DFT results

Crystal  Space group  System  Functional  Remark  Result
monoclinic zirconium oxide  P2<sub>1</sub>/c  Au<sub>Zr</sub>, μ<sub>tot</sub>(q = -4) = 1 μB, μ<sub>tot</sub>(q = -5) = 0 μB  hybrid DFT (HSE06)  it has rearranged away from the named sites; one charge is never the lowest (negative U); an unsure charge correction; such energies were too low in their lab check  E<sub>opt</sub> (vertical), electron photoionization to the conduction band from charge -5 2.41 eV
monoclinic hafnium dioxide  P2<sub>1</sub>/c  W<sub>Hf</sub>–V<sub>Hf</sub> center, μ<sub>tot</sub>(q = 0) = 0 μB, μ<sub>tot</sub>(q = -1) = 1 μB  hybrid DFT (HSE06)  one charge is never the lowest (negative U); the host also self-traps holes; such energies were too low in their lab check  vertical photoionisation energy for hole release from charge state 0 4.63 eV
dicopper oxide (Cu<sub>2</sub>O)  Pn-3m  H<sub>i</sub>, spin magnetic moments of 0 and 1 μB in charge states +1 and 0, respectively, metastable in charge state 0  HISS  such values missed their lab check  E<sub>opt</sub> (vertical), electron photoionization to the conduction band from charge 0 1.79 eV; classical (Franck-Condon) emission energy for radiative hole capture at charge 0 1.07 eV
silicon (Si)  -  Sb<sub>Si</sub>–F<sub>i</sub> center, μ<sub>tot</sub>(q = +2) = 0 μB, μ<sub>tot</sub>(q = +1) = 1 μB  HISS  one charge is never the lowest (negative U); the pair isn't bound at some charges; such values missed their lab check  E<sub>opt</sub> (vertical), electron photoionization to the conduction band from charge +1 0.69 eV; classical (Franck-Condon) emission energy for radiative hole capture at charge +1 0.73 eV
hexagonal lanthanum(III) oxide  -  Ge<sub>La</sub>, μ<sub>tot</sub>(q = +1) = 0 μB, μ<sub>tot</sub>(q = 0) = 1 μB  HISS  one charge is never the lowest (negative U); such values missed their lab check  E<sub>opt</sub> (vertical), electron photoionization to the conduction band from charge 0 3.32 eV
zinc-blende SiGe  F-43m  interstitial H next to interstitial O, an ordered alloy, net spin 0 μB at charge +1 and 1 μB at charge 0, in a metastable form at charge 0  DD-r2SCAN  one charge is never the lowest (negative U); depends on the cell's size; such values missed their lab check  E<sub>opt</sub> (vertical), electron photoionization to the conduction band from charge 0 0.09 eV; classical (Franck-Condon) emission energy for radiative hole capture at charge 0 1.01 eV; vertical photoionisation energy for hole release from charge state +1 1.06 eV
alpha-quartz silicon dioxide  P3<sub>2</sub>21  S<sub>O</sub>–H<sub>i</sub> center, spin magnetic moments of 0 and 1 μB in charge states +1 and 0, respectively, metastable in charge state 0  DFT (r2SCAN)  one charge is never the lowest (negative U); such energies were too low in their lab check  E<sub>opt</sub> (vertical), electron photoionization to the conduction band from charge 0 5.80 eV; classical (Franck-Condon) emission energy for radiative hole capture at charge 0 0.81 eV
4H-SiC  P63mc  Cl on C's site next to interstitial F, on the hexagonal site of C, net spin 0 μB at charge 0 and 1 μB at charge -1, in a metastable form at charge 0  DFT (r2SCAN)  a lower electronic state was found; such energies were too low in their lab check  E<sub>opt</sub> (vertical), electron photoionization to the conduction band from charge -1 0.64 eV; classical (Franck-Condon) emission energy for radiative hole capture at charge -1 1.97 eV
gallium(III) nitride (GaN)  -  Sn<sub>Ga</sub>–H<sub>i</sub> center, spin magnetic moments of 0 and 1 μB in charge states +2 and +1, respectively, metastable in charge state +2  DD-r2SCAN  one charge is never the lowest (negative U); the pair isn't bound at some charges; such values missed their lab check  E<sub>opt</sub> (vertical), electron photoionization to the conduction band from charge +1 2.61 eV; classical (Franck-Condon) emission energy for radiative hole capture at charge +1 1.08 eV
zircon-type ZrSiO<sub>4</sub>  -  P<sub>Si</sub>, spin magnetic moments of 1 and 0 μB in charge states -2 and -3, respectively, metastable in charge state -3  DFT (r2SCAN)  one charge is never the lowest (negative U); one charge would lose its carrier to a band; such energies were too low in their lab check  E<sub>opt</sub> (vertical), electron photoionization to the conduction band from charge -3 1.00 eV; classical (Franck-Condon) emission energy for radiative hole capture at charge -3 4.24 eV
aluminum nitride (AlN)  -  Sb<sub>N</sub>, μ<sub>tot</sub>(q = 0) = 0 μB, μ<sub>tot</sub>(q = -1) = 1 μB  HISS  such values missed their lab check  E<sub>opt</sub> (vertical), electron photoionization to the conduction band from charge -1 1.91 eV; classical (Franck-Condon) emission energy for radiative hole capture at charge -1 4.71 eV
zinc(II) oxide (ZnO)  -  Cu<sub>Zn</sub>–V<sub>O</sub> center, μ<sub>tot</sub>(q = 0) = 1 μB, μ<sub>tot</sub>(q = -1) = 0 μB  HISS  one charge is never the lowest (negative U); such values missed their lab check  E<sub>opt</sub> (vertical), electron photoionization to the conduction band from charge -1 2.15 eV; classical (Franck-Condon) emission energy for radiative hole capture at charge -1 1.31 eV